Calculated properties

β-Ba₂TiO₄, Fe-on-Ti substitution (Fe_Ti), 1-in-4 replacement / PBEsol+SOC / net spin moment of the cell: 3.996 μB / largest spin moment on one atom: 2.876 μB / largest orbital moment on one atom, in size: 0.015 μB